Simulation summary

When EuNi2As2 [P4/nmm] is calculated with r2SCAN meta-GGA, the magnetization M is 0.0 μB/atom. When RaPb₂TeSe₂ [P3̄m1, No. 164] is calculated with r2SCAN+rVV10, the magnetization M is 0.0 μB/atom. We ran r2SCAN+rVV10 on BaHgSe₂ [Pmc2₁, No. 26] and found that its magnetization M is 0.0 μB/atom. We ran r2SCAN meta-GGA on Cu11O3 [C2/c] and found that its magnetization M is 0.0 μB/atom. When LiLa3Ta2O8F4 [I41/a] is calculated with r2SCAN meta-GGA, the magnetization M is 0.0 μB/atom. We ran r2SCAN meta-GGA on ScSiS₃ [R3̄, No. 148] and found that its magnetization M is 0.0 μB/atom. We ran r2SCAN+rVV10 on ordered Cs₀.₂₅Rb₀.₇₅CdCl₃ [Im3̄, No. 204] and found that its magnetization M is 0.0 μB/atom. We ran r2SCAN meta-GGA on Gd₇Rh₁₇ [P4̄3m, No. 215] and found that its magnetization M is 2.0 μB/atom. We ran r2SCAN meta-GGA on NaSn₂I₃Br₂ [Cmcm, No. 63] and found that its magnetization M is 0.0 μB/atom. We ran r2SCAN meta-GGA on ScBS₃ [R3̄, No. 148] and found that its magnetization M is 0.0 μB/atom. When Ba13Au14Bi14 [P-3] is calculated with r2SCAN meta-GGA, the magnetization M is 0.0 μB/atom. When PrRuGe [P4/nmm, No. 129] is calculated with r2SCAN meta-GGA (remark: 4f moments left out), the magnetization M is 0.0 μB/atom.